DFT results

Task: estimate the MACE-MPA-0 (machine-learned potential) result for fluorite-type CoSi₂.
Answer: G_VRH 72.92 GPa, E_Hill 194.3 GPa, C11 240.9 GPa, C12 169.9 GPa, C44 117.6 GPa and ν (Hill average) 0.333
As measured, it has a Young's modulus of 160 GPa, a C11 of 225 GPa (single crystal, 298 K, ultrasonic), a C12 of 138 GPa (single crystal, 298 K, ultrasonic) and a C44 of 84 GPa (single crystal, 298 K, ultrasonic).

Q: What does PBE give for Ni7Zn5C3 in Pmma?
A: The computed k-mesh bandgap (can be wider than the actual bandgap, values under 0.1 eV given as 0) is 0.00 eV.

Q: What does r2SCAN give for a sheet of HfSeTe?
A: The conduction band minimum below the vacuum level is 4.73 eV.

Q: What does PBE give for CuZr in Pm-3m (+2% biaxial strain in the (111) plane) (remark: doubtful: the average over energy may be far from the value at the Fermi level itself, and can even change the other way)?
A: The average DOS within approximately ±0.2 eV of the Fermi level is 1.406 states/eV per atom.

Q: What does RPBE give for a sheet of ZrSnS2Se2 (-1.5% biaxial strain in its plane) (remark: doubtful)?
A: The work function φ is 5.70 eV.

Task: estimate the PBEsol result for Al₂ZrO₅ in Cmcm.
Answer: m_e* 1.49 m₀

Q: What does r2SCAN give for Si₂GeN₄ in P2₁/m?
A: The V/N is 11.1 A^3/atom.

Task: estimate the PBEsol result for Na2CdSe2 in Ibam (on the lattice of Na2ZnSe2).
Answer: m_e* 0.17 m₀

Q: What does PBEsol give for a sheet of WSSe (+2% in-plane biaxial strain) (remark: doubtful)?
A: The ionization energy is 5.77 eV.

Q: What does PBE give for CdTe?
A: The K_0 is 35 GPa.
Experimentally, it has a bulk modulus of 42.1 GPa.

Q: What does PET-OMAD-S+D3(BJ) (machine-learned potential) give for Al₂SeS in P3m1 (P = 4.5 GPa)?
A: The V/N is 20.0 A^3/atom.

Q: What does PBEsol give for ZrMo₃N₄ in P3̄m1?
A: The K_0 is 340 GPa.

Q: What does PBE+D3(BJ) give for Nb₂S₂SeTe in P3m1?
A: The ΔE_f is -0.88 eV atom⁻¹.

Task: estimate the PBEsol result for Cs₃BrI₂ in P4/mmm (+1% (001) biaxial strain) (remark: without LO-TO splitting).
Answer: highest optical phonon frequency at Γ 86 cm^-1

Q: What does PET-OMat-S (machine-learned potential) give for LiNiP in Pnma?
A: The V/N is 12.4 A^3/atom.

Task: estimate the r2SCAN+rVV10 result for Sn3CdO4 in P4mm.
Answer: ΔE_f -1.27 eV atom⁻¹

Q: What does HSE06 give for MgSO in R3m?
A: The computed direct gap E_g,dir is 0.591 eV.

Task: estimate the PBE result for Pb₃SnTi₂O₉ in P4mm.
Answer: mass density 7.482 g cm⁻³, average nearest-neighbor distance 2.035 Å, unit cell dimension a 3.862 Å and ⟨d_NN⟩ (Sn site, 5-fold coordination) 2.051 Å

Q: What does PBEsol give for Ti₂AuCuSi₄ in P4̄m2 (P = 10 GPa)?
A: The computed bandgap is 0.00 eV.

Task: estimate the MACE-MPA-0 (machine-learned potential) result for a sheet of NbSe₂ (+1.5% in-plane biaxial strain).
Answer: E_strained − E_unstrained 4.508 meV/atom and mean normal membrane stress (tension positive) 1.361 N/m

Q: What does PBE give for Sr₄Cd₄Pb₃Te₃ in Cm (-3% (001) biaxial strain)?
A: The largest Pb–ligand distance in the first coordination shell is 3.165 Å and the out-of-plane strain ε_⊥ for the (001) orientation is 3.123 %.

Task: estimate the SevenNet-l3i5 (machine-learned potential) result for WGeSi in Cm (remark: without LO-TO splitting).
Answer: highest optical phonon frequency at Γ 438 cm^-1

Q: What does PBE+D3(BJ) give for ScSb₃Se₂Te₄ in R3m?
A: The mass density is 6.202 g cm⁻³, the average nearest-neighbor distance is 2.899 Å, the unit cell dimension a is 4.139 Å, the cell length c is 58.40 Å and the ⟨d_NN⟩ (Sc site, 6-fold coordination) is 2.921 Å.

Task: estimate the PET-OMAD-S (machine-learned potential) result for TiNbO₄ in Cmmm ((100)-plane biaxial strain: -3%, cell clamped out of plane).
Answer: E_strained − E_unstrained 40.11 meV/atom and mean in-plane normal stress in the tension-positive convention -21.18 GPa